Simulation summary

AM05 gives the tungsten oxide W3O8 [Cmmm, no. 65] a volume of 11.4 Å³/atom.
PET-OMAD-S (machine-learned potential) gives BaSrHf2O6 [I-42m] (-1% biaxial strain in the (110) plane) a volume of 13.7 Å³/atom.